r2SCAN+rVV10 run on VPO4F in P-1 finished: maximum site-projected spin moment = 0.890 Bohr magnetons
B1WC run on chalcopyrite CdSnAs2, silver substitutional on cadmium, site fraction 1/8 finished: maximum site-projected spin moment = 0.055 Bohr magnetons
v2-sregTM run on cubic CoSeS in P213, (001)-oriented surface, 5.6-Å-thick slab finished: maximum site-projected spin moment = 0.995 Bohr magnetons
r2SCAN meta-GGA run on trigonal magnesium manganese nitride (Mg3MnN3) in P3 finished: maximum site-projected spin moment = 1.858 Bohr magnetons
r2SCAN+rVV10 run on ilmenite-type ZnGeO3 in R-3, Cr substituting for Zn, 1 in 8 finished: maximum site-projected spin moment = 3.222 Bohr magnetons
HSE03 run on YMo2W2Cu3O12 in C2/m (remark: doubtful: differences from other cells or methods may come from unequal k-meshes, smearings or other settings) finished: maximum site-projected spin moment = 1.561 Bohr magnetons
r2SCAN meta-GGA run on tetragonal cesium manganese fluoride (Cs3MnF7) in P4/mbm finished: maximum site-projected spin moment = 2.575 Bohr magnetons
LAK run on monoclinic indium manganese titanium sulfide (In2MnTi2S6) in C2/m finished: maximum site-projected spin moment = 4.308 Bohr magnetons
HSE06 hybrid DFT run on monoclinic Rb2P2MnS6 in P21/c, (010)-oriented surface, 6.1-Å-thick slab finished: maximum site-projected spin moment = 4.585 Bohr magnetons
r2SCAN+rVV10 run on tetragonal rubidium magnesium manganese fluoride (Rb2MgMnF6) in P4/mmm (remark: not the ground state) finished: maximum site-projected spin moment = 4.391 Bohr magnetons
r2SCAN+rVV10 run on rhombohedral lanthanum zinc chromium oxide (La2ZnCrO6) in R-3 finished: maximum site-projected spin moment = 1.829 Bohr magnetons
DFT (PBEsol) run on zircon-type HoCrO4, (100)-oriented surface, 10.7-Å-thick slab (remark: doubtful) finished: maximum site-projected spin moment = 3.699 Bohr magnetons